{"compound": "AlN", "system": "lithium–hafnium complex (Li_Al–Hf_Al), charge 0, spin 1/2, about C1 symmetry, nucleus: N with 4 Al at 1.88 to 1.90 Å, 2.91 Å from the atom with the most spin", "method": "PBEsol on HSE06 geometries", "remark": "the sign means little, as η is near 1", "¹⁴N NQCC [MHz]": 0.15}